Simulation summary

We ran r²SCAN+DMFT at 600 K with a fixed double counting on L12 MnPt3 (Pm-3m) (double counting: fixed, kelvin: 600) and found that its magnetic-ion PDOS normalized to the total DOS at the poorer DMFT gap edge (0 when the gap is absent or determined by a wide band) is 0.00 %. We ran r²SCAN+DMFT at 300 K with a fixed double counting on Mn5B3 (I4/mcm) (double counting: fixed, kelvin: 300) and found that its magnetic-ion PDOS normalized to the total DOS at the poorer DMFT gap edge (0 when the gap is absent or determined by a wide band) is 0.00 %. We ran r²SCAN+DMFT at 600 K with a fixed double counting on orthorhombic FeGaAl (Pmmm) (double counting: fixed, kelvin: 600) and found that its magnetic-ion PDOS normalized to the total DOS at the poorer DMFT gap edge (0 when the gap is absent or determined by a wide band) is 0.00 %. We ran r²SCAN+DMFT at 600 K with a fixed double counting on Ni13Pd2 (P-1) (double counting: fixed, kelvin: 600) and found that its magnetic-ion PDOS normalized to the total DOS at the poorer DMFT gap edge (0 when the gap is absent or determined by a wide band) is 0.00 %.